| Crystal | Symmetry | System | Method | Remark | Result |
|---|---|---|---|---|---|
| triclinic intermetallic MoRuIr6Co4 | P-1, no. 2 | - | DFT (LDA) | - | N(E) within ~0.4 eV of EF 1.217 states/eV per atom; near-EF spin polarization -3.15 %; maximum atom-resolved spin moment 0.373 Bohr magnetons |
| Pd3Ni3GeSi2 | P31m | - | DFT-PBEsol | - | a 6.106 angstrom; c-axis length 3.517 angstrom |
| La2SnI2 | R-3m | Bi substituting for La, 1 in 14 | HSE06+D3(BJ) | - | calculated widest band gap in the vicinity of the Fermi level 0.694 eV; calculated gap between the highest occupied and lowest unoccupied levels 0.694 eV |
| monoclinic RbNaZnS2 (rubidium sodium zinc sulfide) | C2/c, no. 15 | neutral vacant Rb site (Va_Rb), periodic cell with 30 atoms | DFT-PBEsol | doubtful | total spin magnetic moment of the cell 0.301 Bohr magnetons; maximum atom-resolved spin moment 0.021 Bohr magnetons |
| Nb2C (niobium carbide) | - | (010)-oriented slab, about 8 Å thick, with vanadium in place of the outermost niobium | DFT (r2SCAN) | - | electron work function 3.75 eV |
| monoclinic intermetallic CoCu2 | P2/m, no. 10 | (001) surface plane, slab thickness = 12.3 Å | DFT (r2SCAN) | - | surface energy γ 1.92 J m-2 |
| tetragonal Li2O (lithium oxide) | P42/mnm, no. 136 | (001) surface plane, slab thickness = 9.2 Å | HISS | - | calculated Eg^dir 5.117 eV |
| monoclinic Sn3Pt2S10 (tin platinum sulfide) | C2/m, no. 12 | As incorporated on the S sublattice (As_S) (site 1 of 5), site fraction 1/30 | r²SCAN+rVV10 | - | total spin magnetic moment of the cell 1 Bohr magnetons; maximum atom-resolved spin moment 0.328 Bohr magnetons |